{"compound": "p(2×2) asymmetric-dimer reconstruction of clean Si(100)", "system": "surface Si atom (bonded to 3 Si, and to S of the adsorbate; 0.5 Å below the adsorbate-free surface's top heavy atom) beside intact adsorbed MeSH, coverage = 0.85/nm2", "method": "PBEsol ΔSCF on r2SCAN+rVV10 geometries", "remark": "its lab check passed, but had no case like this; at best metastable, as a reacted form is lower", "core-level Si 2p3/2 binding energy (from the vacuum level of the adsorbate-free surface, calibrated to one measured line) [eV]": 104.93, "core-level Si 2p3/2 binding-energy shift (relative to the substrate's own line) [eV]": 0.59}
{"compound": "α-cristobalite SiO2(101) slab with single (Q3) silanols at a coverage of 4.9 nm⁻²", "system": "surface Si atom (bonded to 3 O, and to O of the adsorbate; 1.9 Å below the adsorbate-free surface's top heavy atom) beside reacted MeCHO (turned into C2H5O2 (with OH from the slab, on Si)), coverage = 0.61/nm2", "method": "r2SCAN ΔSCF on r2SCAN+rVV10 geometries", "remark": "its lab check passed, but had no case like this; other products may be lower", "core-level Si 2p3/2 binding energy (from the vacuum level of the adsorbate-free surface, calibrated to one measured line) [eV]": 108.48, "core-level Si 2p3/2 binding-energy shift (relative to the substrate's own line) [eV]": -0.17, "initial-state part of the Si 2p3/2 shift (relative to the substrate's own line) [eV]": -0.12, "final-state (screening) part of the Si 2p3/2 shift (relative to the substrate's own line) [eV]": -0.05}